DFT results

## Cu2Ni4Pd (space group Cm)
BEEF-vdW results
remark: doubtful: it includes the strain energy of another functional's geometry
formation energy referenced to the C2/m phases of Cu2Pd5 and Cu2Ni5: 21.38 meV/atom

## MoSi2-type Ti2Pd (space group I4/mmm), Cd substituting for Ti, 1 in 18
r2SCAN results
lattice parameter along the a axis: 3.096 angstrom
cell parameter along the c axis: 10.05 angstrom
mean distance between the dopant and its 14 nearest neighbours: 2.981 angstrom
per-atom volume change ΔV/V0: 0.809 %

## TaSiTe (space group P4/nmm), sheet, 1L
HSE06+D3(BJ) results
DOS within ~0.2 eV of EF: 0.338 states/eV per atom

## TaS2 (space group R-3m), Pt_Ta defect, 1 of 8 replaced
LDA results
remark: doubtful: it includes the strain energy of another functional's geometry
substitution energy E_sub: 3.02 eV

## Nb2PtAl3 (10-10) surface (space group P63/mmc), 4.5 Å thick layer
HSE06 results
remark: doubtful: it includes the strain energy of another functional's geometry
surface formation energy: 2.19 J m-2

## MnAu2Sn6 (space group Immm)
optB88-vdW results
net spin moment: 0.29 μB/atom

## Ti2VMo5 (space group I4/mmm), Nb substituting for V, 1 in 4
HSE06 results
DOS within ~0.4 eV of EF: 0.855 states/eV per atom

## RbHS (space group P21/m)
evGW0@r2SCAN results
theoretical band gap Eg: 5.88 eV

## V6WO12 (space group R-3), neutral O_i defect, simulation box of 38 atoms
HISS results
total spin moment ms of the cell: 22 μ_B
largest local magnetic moment (spin contribution): 1.670 μ_B

## FePd7 (space group Fm-3m), neutral N_i defect, Fe-rich case, periodic cell with 32 atoms
PBEsol results
defect formation energy: 1.30 eV

## Hf4PtSe6Te4 (space group P3m1), neutral Vac_Se defect (site 2 of 6), 45-atom supercell, referenced to the pure elements
rev-vdW-DF2 results
remark: doubtful: it includes the strain energy of another functional's geometry
defect formation energy: 3.82 eV

## AgAuPdSn (space group F-43m), (110) surface, 4.6 Å film
PBEsol results
remark: doubtful
DOS within ~0.2 eV of EF: 0.483 states/eV per atom

## BaPdP (space group P213), S_P defect, 1 of 16 replaced
PBEsol results
substitution energy E_sub: -0.56 eV

## CaLa3In8 (space group R3m)
r2SCAN results
DOS within ~0.4 eV of EF: 0.555 states/eV per atom

## Ti2Ta3Ge3 (space group P63/mcm)
r2SCAN results
lattice parameter along the a axis: 7.576 angstrom
cell parameter along the c axis: 5.172 angstrom

## MnFe3 (space group I4/mmm)
MEAM (force field) results
GH: 44.06 GPa
VRH Young's modulus: 120.8 GPa
second-order elastic constant C11: 185.5 GPa
second-order elastic constant C12: 149.8 GPa
second-order elastic constant C13: 136.9 GPa
second-order elastic constant C33: 180.6 GPa

## TiMo7 (space group P4/mmm)
r2SCAN results
lattice parameter along the a axis: 4.451 angstrom
cell parameter along the c axis: 6.296 angstrom

## Ti2WGe2 (space group P4/mbm)
r2SCAN results
lattice parameter along the a axis: 6.636 angstrom
cell parameter along the c axis: 3.515 angstrom
density: 9.116 g/cm^3
average nearest-neighbor distance ⟨dNN⟩: 2.533 angstrom
smallest interatomic separation: 2.487 angstrom

## Na2PdCl6, neutral Vac_Na defect in a sheet, simulation box of 36 atoms
HSE06 results
theoretical width of the largest electronic gap close to EF: 2.576 eV
theoretical gap between the highest occupied and lowest unoccupied levels: 0.141 eV
total spin moment ms of the cell: 1 μ_B
largest local magnetic moment (spin contribution): 0.162 μ_B

## IrCo2Ni3Si6 (space group Pmm2), neutral Ni vacancy (site 1 of 3), 48-atom cell
r2SCAN results
average nearest-neighbor outward relaxation at the defect site: -0.030 angstrom
max. displacement of host atoms: 0.076 angstrom

## GaAlSSe2 (space group Cc), (010) surface, 23.0 Å film
HSE12s+SOC results
theoretical band gap Eg: 3.03 eV

## NiYb, (010) film, ≈10 Å thick, Ni → Pt substitution at the outermost Ni sites
PBEsol results
remark: doubtful: the average over energy may be far from the value at the Fermi level itself, and can even change the other way
DOS within ~0.2 eV of EF: 7.930 states/eV per atom
spin polarization P close to the Fermi level: -44.46 %

## GaS2 (space group P-1)
rSCAN results
remark: doubtful: it includes the strain energy of another functional's geometry
E_f: -0.58 eV per atom

## Ti2Si5C7 (space group R3m), N substituting for C (site 6 of 7), 3.57% N
N12 results
remark: doubtful
total spin moment ms of the cell: 0.253 μ_B
largest local magnetic moment (spin contribution): 0.040 μ_B

## YSc3In2N6 (space group P3m1), P_N defect (site 1 of 6), 1 of 24 replaced
DD-r2SCANH+SOC results
theoretical width of the largest electronic gap close to EF: 1.338 eV
theoretical gap between the highest occupied and lowest unoccupied levels: 1.338 eV

## Y2TeSe (110) surface (space group P4mm), 11.6 Å thick layer
LDA+SOC results
electron work function: 3.33 eV

## Sb2S3, neutral S_Sb defect (site 2 of 2) in a sheet, simulation box of 30 atoms
HSE06 results
remark: doubtful: a missing or small moment may come from starting with too little spin, or none
theoretical gap between the highest occupied and lowest unoccupied levels: 0.000 eV

## CuSn2 (100) surface (space group Pnma), 5.3 Å thick layer
PET-OMAD-S (machine-learned potential) results
surface formation energy: 0.50 J m-2

## Pt2Al3 (11-20) surface (space group P-3m1), 4.2 Å thick layer
r2SCAN results
electron work function: 4.86 eV

## RuAl2 (space group Fddd), Be_Al defect, 1 of 32 replaced
r2SCAN+rVV10+SOC results
theoretical gap between the highest occupied and lowest unoccupied levels: 0.000 eV

## L12 Pt3Sn (space group Pm-3m), Pb substituting for Sn, 1 in 8
HSE06 results
substitution energy E_sub: 1.17 eV

## Hg2Zn5Se2Te5 (space group P1), Ga substituting for Hg (next to 4 Te), 1 in 4
PET-OMAD-S (machine-learned potential) results
substitution energy E_sub: -0.20 eV